Calculated properties

When MgMn2Rh2P4 (space group P21/m) is calculated with r2SCAN+rVV10, the energy change from FM to the most stable non-FM ordering is -128.4 meV per magnetic atom.

We ran DFT-r2SCAN on the CsRbK4P2(0001) surface (space group R-3m, rhombohedral) (remark: may be polar) and found that its specific surface energy is 0.31 J/m^2.

We ran r2SCAN+rVV10 on FeCoRhSbAs4 (space group P1, triclinic) and found that its mass density is 7.98 g/cm³, its formation energy with respect to competing phases is 86 meV/atom, its cohesion energy is 4.13 eV per atom and its total density of states (TDOS) at EF is 0.17 per eV per atom.

We ran revTPSS on Nb2WMn (space group Fm-3m, cubic) and found that its formation enthalpy is -0.02 eV per atom.

When β-B2O3 is calculated with diffusion Monte Carlo on cohesion (with LDA's fixed nodes, against r2SCAN+rVV10), the diffusion Monte Carlo correction to the cohesive energy is -0.09 eV per atom.

When CoSbO3 (space group P-3) is calculated with r2SCAN+U+rVV10, the net magnetization is 0.00 μB per atom.

We ran DFT-r2SCAN on Ti4MnIn3 (space group P4/mmm) and found that its maximum on-site magnetic moment is 3.84 μB, its magnetization is 0.07 T, its Fermi-level spin polarization magnitude is 24 % and its energy change from FM to the most stable non-FM ordering is 63 meV per magnetic atom.

When CuBiSb2 (space group P-3, trigonal) is calculated with r2SCAN+rVV10, the mass density is 7.87 g/cm³, the formation energy with respect to competing phases is 34 meV/atom, the cohesion energy is 3.04 eV per atom and the total density of states (TDOS) at EF is 0.15 per eV per atom.

We ran DFT-r2SCAN on BaW2O7 (space group C2/c) and found that its mean atomic volume is 13.5 Å^3/atom.

We ran r2SCAN+rVV10 on Sc2SbS5 (space group P-1, triclinic) and found that its calculated band gap is 0.86 eV.

When PdNbO4 (space group P21/c) is calculated with DFT-r2SCAN, the net magnetization is 0.00 μB per atom.

We ran DFT-HSE06 on BaTiIrO6 (space group P312, trigonal) and found that its calculated direct band gap is 2.04 eV.